{"compound": "a-In-Zn-O (cation ratio In:Zn = 1:3)", "system": "Zn atom (bonded to 4 O; 3.32 Å from the defect) at interstitial H (charge +1; as a hydroxyl; nearest metals Zn at 2.4 Å, Zn at 2.5 Å, Zn at 2.7 Å, In at 2.8 Å and Zn at 3.0 Å)", "method": "r2SCAN meta-GGA", "remark": "not checked against measurements; a learned potential made the glass; without the cell's charged background, about 0.2 eV higher per unit of positive charge; with the core hole its sign may differ", "Zn 1s binding energy shift in the initial-state approximation, relative to the Zn mean in the pristine film [eV]": -0.59, "initial-state ΔBE(Zn 1s) vs. the same atom without the defect [eV]": 0.07}
{"compound": "a-Ga-Zn-O (cation ratio Ga:Zn = 1:5)", "system": "Zn atom (bonded to 4 O; 3.90 Å from the defect) at interstitial H (charge -1; as H on metal; nearest metals Zn at 1.7 Å, Zn at 1.8 Å, Zn at 2.8 Å, Zn at 3.3 Å and Zn at 3.4 Å)", "method": "r2SCAN meta-GGA", "remark": "not checked against measurements; a learned potential made the glass; usually not the lowest form at this charge; without the cell's charged background, about 0.2 eV higher per unit of positive charge; with the core hole its sign may differ", "Zn 1s binding energy shift in the initial-state approximation, relative to the Zn mean in the pristine film [eV]": -0.18, "initial-state ΔBE(Zn 1s) vs. the same atom without the defect [eV]": -0.09}
{"compound": "a-Ga-Zn-O (cation ratio Ga:Zn = 1:2)", "system": "Zn atom (bonded to 4 O; 2.87 Å from the defect) at interstitial H (charge -1; as H on metal; nearest metals Ga at 1.7 Å, Zn at 1.7 Å, Ga at 2.6 Å, Zn at 2.9 Å and Zn at 3.3 Å)", "method": "r2SCAN meta-GGA", "remark": "not checked against measurements; a learned potential made the glass; usually not the lowest form at this charge; without the cell's charged background, about 0.2 eV higher per unit of positive charge; with the core hole its sign may differ", "Zn 1s binding energy shift in the initial-state approximation, relative to the Zn mean in the pristine film [eV]": -0.12, "initial-state ΔBE(Zn 1s) vs. the same atom without the defect [eV]": -0.01}